Calculations on laitakarite (Bi₄Se₃) with r2SCAN+rVV10 yield a D_calc of 8.28 g/cm3, an energy above the convex hull of competing phases of 5 meV/atom, an atomisation energy per atom of 2.90 eV atom⁻¹ and an electronic DOS g(E_F) of 0.05 per eV per atom.
With r2SCAN, we obtain for a Hf₅C₄O(0 0 1) slab [C2/m, #12] a specific surface energy of 1.9 J m⁻².
Calculations on Al₂InAs₃ [Cc, #9] (start: r²SCAN) with G0W0@r2SCAN yield a minimum over k of E_c(k) − E_v(k) in r2SCAN-based G0W0 of 2.25 eV and a r2SCAN-based G0W0 direct–fundamental gap difference of 0.00 eV.
Calculations on Cd₂P₂Se₆ [R3̄, #148] with DD-r2SCANH with spin-orbit coupling yield a theoretical energy band gap of 2.5 eV. In experiments on Cd2P2Se6 (R-3), the band gap is 2.28 eV (rhombohedral).
With HSE06, we obtain for TiHf₇O₁₆ [P1̄, #2] an average volume per atom of 11 Å³ per atom.
With r2SCAN+rVV10, we obtain for Ce3GeTe2 [C2/m] an elongation of the equilibrium morphology of 1, an equilibrium crystal shape (ECS) flatness of 1, a weighted surface energy γ̄ (Wulff shape) of 0.717 J m⁻² and a 5 nm particle formation energy of -1.291 eV atom⁻¹.
Calculations on SnNi₂Pu₂ [P4/mbm, #127] with r2SCAN yield a formation enthalpy of -0.4 eV atom⁻¹.
With RPBE, we obtain for a Ni₄Fe₅(3 0 1) slab [I4/mmm, #139] a hydrogen adsorption energy calculated with the RPBE functional of -0.49 eV, a sulfur adsorption energy calculated with the RPBE functional of -1.80 eV and a difference in energy of adsorption (H minus S) at the GGA-RPBE level of 1.31 eV.
Calculations on an isolated Si impurity in Zr₇N₈ [P1̄, #2] with r2SCAN yield an E_sol(Si_N) of 3.86 eV, a N-site substitutional solution enthalpy of Si at solute saturation of 5.56 eV and a ΔV per Si-for-N substitution of 9.7 Å3.
Calculations on Ge_As in ZnBeSi₂As₄ [I4̄, #82] with the study of a defect (r2SCAN, against HSE06's band edges) yield a defect formation energy for a midgap Fermi level, minimized over the allowed atomic chemical potentials of 0.63 eV.
With r2SCAN+rVV10, we obtain for the (30-32) surface of Sc2TaB6 [P6/mmm] a vacuum work function of 4.0 eV.
Calculations on Fᵢ in HfZnN₂ [P3m1, #156] with r2SCAN yield a ΔV_rel(F_i) of 7.8 Å3 and a change in total magnetic moment of the cell on adding one F atom of 0.00 μ_B.
Calculations on Ti3GeO8 [Cmmm] with r2SCAN+rVV10 yield a bulk modulus B of 245 GPa.
With the study of adsorption in HSE06+D4 (starting from r2SCAN's structures), we obtain for a Zr₃N₂(011̄2) slab [R3̄c, #167] an adsorption energy E_ads of CO calculated using HSE06 with the D4 dispersion correction of -2.36 eV.
With r2SCAN, we obtain for Tb5Zn4Tl [P4/mmm] a G-modulus of 36 GPa and a Young's modulus of 90 GPa.
With r2SCAN, we obtain for Sr₃Te₂O₉ [P6₃/mmc, #194] a D_calc of 5.68 g/cm3, an energy above the convex hull of competing phases of 61 meV/atom and an atomisation energy per atom of 4.65 eV atom⁻¹.